First-principles data

formula	symmetry	functional	remark	electron effective mass [m₀]
ordered Cd$_{0.8}$Zn$_{0.2}$Se$_{0.2}$Te$_{0.8}$	I$\bar{4}$m2, no. 119	PBEsol	-	0.06
Ga$_{4}$GeAs$_{2}$Se	I$\bar{4}$2m, no. 121	HSE06	-	0.06
Rb$_{4}$H$_{3}$Cl	Pm$\bar{3}$m, no. 221	MVS	-	0.52
Sr$_{2}$TeH$_{2}$	I4/mmm, no. 139	MS2	doubtful	0.42
Sc2InYN4	R3m	mTASK	-	0.45
TaIrGe	F-43m	rev-vdW-DF2	-	0.28
CaAg$_{2}$S$_{2}$	P$\bar{3}$m1, no. 164	LDA	-	0.15
Pb$_{3}$ZnSTeSe$_{2}$	Amm2, no. 38	r2SCAN+rVV10+SOC	-	0.20
Rb$_{2}$AgRhH$_{6}$	P$\bar{3}$m1, no. 164	LDA	-	0.73
ordered Cs$_{1.5}$Na$_{1.5}$P	R$\bar{3}$m, no. 166	BLYP	-	0.14
Al$_{3}$BP$_{3}$Sb	Amm2, no. 38	r2SCAN+D3(BJ)	-	0.35
PtZr2S3Se3	P3m1	r2SCAN+D3(BJ)	-	0.58
AgMg$_{2}$AlS$_{4}$	I$\bar{4}$2m, no. 121	WC	-	0.23
BaCaBiSbO$_{6}$	R3, no. 146	r2SCAN+D3(BJ)-ATM	-	0.48
lutetium orthotantalate	I4$_{1}$/a, no. 88	mTASK	doubtful	2.25
Sn$_{2}$As$_{2}$STe$_{4}$	P$\bar{3}$m1, no. 164	r2SCAN+rVV10	-	0.13
Cs$_{2}$TaOBr$_{5}$	I4mm, no. 107	LDA	-	0.87
ordered In$_{1.5}$Ga$_{0.5}$S$_{3}$	R3, no. 146	r²SCAN	-	0.10
LiLu$_{2}$AuO$_{2}$Te$_{2}$	P$\bar{4}$m2, no. 115	PBEsol	-	0.74
BeCd$_{2}$O$_{3}$	Imm2, no. 44	HSE06	-	0.26
Pb$_{2}$AlTaO$_{6}$	Pmm2, no. 25	PBEsol	doubtful	0.41
BeMgZn2Te4	P-42m	r²SCAN	-	0.18
Ba$_{2}$YK$_{5}$S$_{6}$	C2/m, no. 12	PBEsol	-	0.48
NaLiPd$_{3}$O$_{4}$	Imm2, no. 44	r2SCAN+rVV10	doubtful	1.37
BaCu2HfSe4	I222	PBEsol	-	0.48
Hf$_{2}$TiSe$_{6}$	C2/m, no. 12	LAK	doubtful	0.65
Ba2SrWO6	I4/m	PBEsol	-	0.79
NaPSe$_{2}$	R3m, no. 160	r²SCAN	-	0.17
Li3AlP2	Ibam	HSE06	-	0.66
Al$_{6}$P$_{5}$As	P3m1, no. 156	r²SCAN	-	0.32
ZnGa$_{4}$P$_{4}$S	R3m, no. 160	r²SCAN	-	0.33
Ca3Zn3BiP2H3	R3	PBEsol	-	0.45